First-principles data

CaHfCl6 [P-31c] was studied in r2SCAN+rVV10, where its avg. Bader charge (Ca) equals 1.59 e, its avg. Bader charge (Hf) equals 2.50 e and its avg. Bader charge (Cl) equals -0.68 e. Within r2SCAN+rVV10, pharmacolite (CaHAsO4·2H2O) is found to have an avg. Bader charge (Ca) of 1.67 e, an avg. Bader charge (H) of 0.63 e, an avg. Bader charge (As) of 2.80 e and an avg. Bader charge (O) of -1.27 e. Within r²SCAN, IrRh3Ca2As4 [P-4m2] is found to have an avg. Bader charge (Ca) of 1.43 e, an avg. Bader charge (Rh) of -0.50 e, an avg. Bader charge (Ir) of -0.61 e and an avg. Bader charge (As) of -0.18 e. Sr2TiTaO6 [P-1] was studied in r2SCAN+U, where its avg. Bader charge (Sr) equals 1.63 e, its avg. Bader charge (Ti) equals 2.09 e, its avg. Bader charge (Ta) equals 2.96 e and its avg. Bader charge (O) equals -1.38 e. Within r²SCAN, SnCa2N [P2_1/m] is found to have an avg. Bader charge (Ca) of 1.38 e, an avg. Bader charge (Sn) of -0.74 e and an avg. Bader charge (N) of -2.01 e. Cu2MgY [Fm-3m] was studied in r²SCAN, where its avg. Bader charge (Y) equals 1.54 e, its avg. Bader charge (Mg) equals 1.49 e and its avg. Bader charge (Cu) equals -1.52 e. Within r²SCAN, CoNi3Ba4S8 [Amm2] is found to have an avg. Bader charge (Ba) of 1.49 e, an avg. Bader charge (Ni) of 0.69 e, an avg. Bader charge (Co) of 0.84 e and an avg. Bader charge (S) of -1.11 e. CdPdGd4 [F-43m] was studied in r²SCAN, where its avg. Bader charge (Gd) equals 0.87 e, its avg. Bader charge (Pd) equals -2.15 e and its avg. Bader charge (Cd) equals -1.33 e.